Calculated properties

PET-OMAD-S (machine-learned potential) predicts that Ag<sub>2</sub>Cd in I4/mmm, No. 139 (biaxially strained by +1.5% in the (001) plane, cell otherwise fixed) has a lowest q = 0 optical phonon frequency ν<sub>opt</sub> (minus sign if imaginary) of 115.5 cm^-1.
PET-OMat-S (machine-learned potential) predicts that a sheet of MoSeTe has a lowest q = 0 optical phonon frequency ν<sub>opt</sub> (minus sign if imaginary) of 132.9 cm^-1.
SevenNet-l3i5 (machine-learned potential) predicts that Pb<sub>3</sub>HfTi<sub>2</sub>O<sub>9</sub> in P4/mmm, No. 123 has a lowest q = 0 optical phonon frequency ν<sub>opt</sub> (minus sign if imaginary) of -225.9 cm^-1.
PBE+D3(BJ) gives a 2D form of HfSe<sub>2</sub> a lowest q = 0 optical phonon frequency ν<sub>opt</sub> (minus sign if imaginary) of 90.16 cm^-1.
PET-OMat-S (machine-learned potential) gives dhcp Co a lowest q = 0 optical phonon frequency ν<sub>opt</sub> (minus sign if imaginary) of 102.7 cm^-1.
SevenNet-0 (machine-learned potential) predicts that In<sub>3</sub>GaN<sub>3</sub>As in P3m1, No. 156 ((11-20)-plane biaxial strain: +1%) (remark: doubtful: it relaxed to a cell whose proportions differ from the given one's by over 8%) has a lowest q = 0 optical phonon frequency ν<sub>opt</sub> (minus sign if imaginary) of 31.44 cm^-1.
EAM (force field) gives CsCl-type MgAu ((111)-plane biaxial strain: -3%) a lowest q = 0 optical phonon frequency ν<sub>opt</sub> (minus sign if imaginary) of 239.4 cm^-1.
PBEsol predicts that C in Fd-3m (+2.4% biaxial strain in the (001) plane) has a lowest q = 0 optical phonon frequency ν<sub>opt</sub> (minus sign if imaginary) of 1249 cm^-1.
PBE predicts that ordered Zr<sub>0.5</sub>Ti<sub>0.5</sub>O<sub>2</sub> in Cmmm, No. 65 (ε = +1.5% along [001], all other strain components zero) has a lowest q = 0 optical phonon frequency ν<sub>opt</sub> (minus sign if imaginary) of -240.6 cm^-1.
PBEsol predicts that ordered Cd<sub>0.5</sub>Hg<sub>0.5</sub>Se in P3m1, No. 156 ((11-20)-plane biaxial strain: -4.5%) has a lowest q = 0 optical phonon frequency ν<sub>opt</sub> (minus sign if imaginary) of 23.50 cm^-1.
PBE gives Na<sub>3</sub>BiO<sub>4</sub> in Cmmm, No. 65 ((001)-plane biaxial strain: -2.4%) (remark: doubtful: the result may have an error that comes from the set-up or the analysis) a lowest q = 0 optical phonon frequency ν<sub>opt</sub> (minus sign if imaginary) of -219.4 cm^-1.
r2SCAN gives Ga<sub>4</sub>PN<sub>3</sub> in P-43m, No. 215 a lowest q = 0 optical phonon frequency ν<sub>opt</sub> (minus sign if imaginary) of 166.1 cm^-1.